Computed values

According to DFT-r2SCAN, CuAg3O4 (No. 69) has an avg. distance from Cu to its 4 NNs of 1.868 Å. At the HSEsol level, Ti3Ru (No. 71) shows a density of states N(E) averaged over approximately E_F ± 0.2 eV of 0.762 states/eV per atom and an average Fermi velocity of 3.224 10⁵ m/s. At the DFT-HSE06 level, the point defect Se_I (2-fold site) in Cd3SbClI2 (No. 6) (on 1 of 8 sublattice sites) shows a theoretical largest energy gap near the Fermi level of 1.024 eV and a theoretical energy gap between occupied and unoccupied states of 0.000 eV. At the DFT-PBEsol level, Co2Pd2Ni3 (No. 160) shows a density of states N(E) averaged over approximately E_F ± 0.2 eV of 1.296 states/eV per atom, a spin polarization ratio near the Fermi energy of -68.65 % and a largest local spin magnetic moment μ_spin of 1.861 μB. At the AM05 level, the point defect Ta_Ni in fluorite-type nickel disilicide (on 1 of 8 sublattice sites) shows a density of states N(E) averaged over approximately E_F ± 0.4 eV of 0.370 states/eV per atom. At the EV93 level, the (11-20) surface of HfTaCN (No. 156) (d_slab = 6.2 Å) shows a work function φ of 3.45 eV. At the DFT-HSE06 level, the point defect Ge_Al (site 4 of 5) in TiCuAl5 (No. 160) (on 1 of 20 sublattice sites) shows a density of states N(E) averaged over approximately E_F ± 0.4 eV of 0.472 states/eV per atom. According to DFT-HSE06, In substituting for Pd in K2PdF3Cl (Amm2) (1 in 4) has a theoretical largest energy gap near the Fermi level of 2.830 eV, a theoretical energy gap between occupied and unoccupied states of 2.830 eV, a net magnetic moment of the simulation cell (spin only) of 1 μB and a largest local spin magnetic moment μ_spin of 0.791 μB. According to HSE12s, the (110) surface of Co2Pt3 (No. 139) (d_slab = 7.6 Å) (remark: doubtful: it includes the strain energy of another functional's geometry) has a surface energy σ of 1.88 J/m². According to PBEsol+DMFT, RhSeSO8 (No. 8) has a theoretical E_g of 0.36 eV. At the DFT-r2SCAN level, a (001)-cut slab of La4GeSb (approximately 9 Å thick, indexed in the ordered unit cell, with As on the outermost Sb sites) shows a theoretical E_g of 0.00 eV. According to DFT-PBEsol, the (110) surface of Sc2Pd2Ge3 (No. 63) (d_slab = 7.8 Å) has a work function φ of 3.60 eV.